FePI (Pmn21)
functional: DFT (r2SCAN)
B0: 88 GPa

LiInPCl (P6̄m2)
functional: SevenNet-0 (machine-learned potential)
enthalpy of formation: -0.51 eV atom⁻¹

CsRbClI (P4mm), -1.2% biaxial strain in the (001) plane
functional: DFT-PBEsol
volume: 46.1 Å^3/atom

Al₄TeSe₂S (P3m1), on the lattice of Ga4TeSe2S
functional: r²SCAN+D3(BJ)
single-crystal elastic constant C33: 46.90 GPa
single-crystal elastic constant C44: 11.86 GPa
Poisson's ratio (Hill): 0.253